formula  space group  case  functional  result  expt.
triclinic gallium niobate  No. 1  ordered P1 structure with 59% unlike-atom pairs  r2SCAN  density 4.910 g/cm³; mean distance to the nearest neighbour 1.852 Å; lattice constant a 6.640 Å; lattice constant b 7.285 Å; lattice constant c 7.831 Å  -
LaSiO  R-3m  -  r2SCAN  density 5.022 g/cm³; mean distance to the nearest neighbour 2.407 Å; lattice constant a 3.965 Å; lattice constant c 26.67 Å; mean distance from the La site to its 4 nearest neighbours 2.403 Å  -
tetragonal Pt2In  No. 139  at a pressure of 15 GPa  r2SCAN  density 17.86 g/cm³; mean distance to the nearest neighbour 2.747 Å; shortest distance from Pt to another atom 2.747 Å  -
tetragonal Ag8In  No. 139  -  r2SCAN  density 10.14 g/cm³; mean distance to the nearest neighbour 2.884 Å; lattice constant a 8.718 Å; lattice constant c 4.213 Å; mean distance from the In site to its 12 nearest neighbours 2.947 Å  -
monoclinic Cu2TiTe3  No. 11  -  r2SCAN+D3(BJ)  density 6.437 g/cm³; mean distance to the nearest neighbour 2.589 Å; lattice constant a 7.495 Å; lattice constant b 3.846 Å; lattice constant c 10.33 Å; β of the conventional cell 104.9 °  -
cubic La6GdSe8  No. 225  (001)-plane biaxial strain: -3.6%  PBEsol  density 6.681 g/cm³; mean distance to the nearest neighbour 2.889 Å; shortest distance from La to its first shell of neighbours 2.888 Å; longest distance from La to its first shell of neighbours 3.021 Å; strain normal to the (001) plane 0.839 %  -
trigonal VSn2PtS8  No. 164  -  r2SCAN+rVV10  density 4.933 g/cm³; mean distance to the nearest neighbour 2.477 Å; lattice constant a 3.555 Å; lattice constant c 22.75 Å; mean distance from the S site to its 3 nearest neighbours 2.477 Å  -
MgCd2HgTe4  P3m1  P3m1 order with 30% unlike pairs  HSE06  density 5.700 g/cm³; mean distance to the nearest neighbour 2.826 Å; lattice constant a 4.623 Å; lattice constant c 30.22 Å  -
rhombohedral Co2Cu3  No. 166  -  r2SCAN  density 9.186 g/cm³; mean distance to the nearest neighbour 2.465 Å; lattice constant a 2.498 Å; lattice constant c 30.96 Å; mean distance from the Co site to its 12 nearest neighbours 2.490 Å  -
orthorhombic CoPt  No. 62  -  r2SCAN  density 15.80 g/cm³; mean distance to the nearest neighbour 2.601 Å; lattice constant a 4.634 Å; lattice constant b 4.295 Å; lattice constant c 5.365 Å; mean distance from the Pt site to its 12 nearest neighbours 2.668 Å  CoPt (phase not stated): density = 15.7 g/cm³ (X-ray density)
orthorhombic W3MoSi2  No. 42  -  r2SCAN  density 13.48 g/cm³; mean distance to the nearest neighbour 2.517 Å; lattice constant a 4.904 Å; lattice constant b 8.407 Å; lattice constant c 8.408 Å; mean distance from the W site to its 15 nearest neighbours 2.913 Å  -
orthorhombic CuTiN2  No. 62  -  r2SCAN  density 5.334 g/cm³; mean distance to the nearest neighbour 1.981 Å; lattice constant a 6.084 Å; lattice constant b 4.123 Å; lattice constant c 6.921 Å; mean distance from the Cu site to its 4 nearest neighbours 2.056 Å  -